Computed values

Crystal  Space group  Theory  Shear modulus (Hill average) [GPa]  Young's modulus (Hill average) [GPa]  Elastic constant C11 [GPa]  Elastic constant C12 [GPa]  Elastic constant C44 [GPa]  Poisson's ratio (Hill average)
CuCo$_{5}$Te$_{8}$  F$\bar{4}$3m  PET-OMat-S (machine-learned potential)  28.87  76.50  120.0  49.35  25.21  0.325